First-principles data

* W2SeO5 (I4/mmm): PBEsol (remark: doubtful: the cell and its end members may not have kept one structure) ΔH<sub>mix</sub> relative to WO<sub>3</sub> (Pm-3m) and WSe<sub>3</sub> (Pm-3m) 133.9 meV atom⁻¹